Computed values

clean Co(0001) surface, Ru atom (bonded to 6 C, and to 4 Co of the surface) of intact adsorbed RuCp2, coverage 1.19 per nm²
functional: r2SCAN+rVV10
remark: partly dissociated, with a bond stretched by over 18%; at best metastable, as a reacted form is lower
shortest bond length Ru-C: 2.22 Å
longest bond length Ru-C: 2.28 Å
shortest bond length Ru-Co (to the surface): 2.38 Å
longest bond length Ru-Co (to the surface): 3.08 Å
height above the adsorbate-free surface's top heavy atom: 2.0 Å